First-principles data

Crystal & System & Functional & Closest Cl···W contact, Cl of the molecule to W of the surface [Å] & Closest Hf···W contact, Hf of the molecule to W of the surface [Å] & Precursor Hf height relative to the top of the undisturbed layer (highest heavy atom) [Å] & net Bader charge on the adsorbed molecule [e] \\
\hline
bare W(110) & HfCl4 adsorbed on a full inhibitor layer of benzenethiol (bound by PhSH → C6H5S* + ½ H2; 2.0 per nm²), less one molecule per cell,, 1.48 nm² cell & r2SCAN+rVV10 & 2.57 & 2.79 & 0.2 & -0.84 \\